DFT results

- BaCaZn2Ge2 in P-3m1: r²SCAN unscreened free-carrier plasma energy ħω_p 1.55 eV, lowest bare plasma energy over all polarisations 0.85 eV, first (lowest) plasmon energy 11.46 eV, solar absorptance of an opaque sample 53 %, visible transmittance T_vis at a film thickness of 10 nm 23 %, hyperbolic bandwidth 0.00 eV
- MnRh4Al3 in Pmmm: r2SCAN+SOC spin-only magnetisation 0.50 T
- Lu3Mg2CrS8 in R-3m: r2SCAN shifted to the HSE06 gap n⊥c (λ = 589 nm) 2.47, refractive index nc at 589 nm 2.50
- Zr2VPdN in P4/mmm: r²SCAN Vzz(Zr) -12.6 ×10²¹ V/m², η of the EFG at Zr 0.25, Zr quadrupolar coupling constant CQ (absolute value) 53.4 MHz, highest ν_NQR(Zr) 15.8 MHz, Vzz(V) -11.1 ×10²¹ V/m², η of the EFG at V 0.00